Computed values

r2SCAN+rVV10 predicts that the reaction Ge-S + HCl → Ge-Cl + H-S of one molecule with one Ge-S bond in GeS2 with an amorphous structure (in the reactant complex for cleavage of one typical Ge–S bond (length 2.21 Å, Ge–S–Ge angle 98°, Ge center bound to 4 S, departing S to 2 Ge)) (remark: a learned potential made the glass) has a distance between the attacked Ge and the leaving S of 2.19 Å, a d(Ge–Cl) between the attacked atom and the Cl from the molecule of 4.33 Å, a d(Cl_molecule–H_transferred) of 1.31 Å and a distance d(S–H) between the leaving and transferred atoms of 3.03 Å.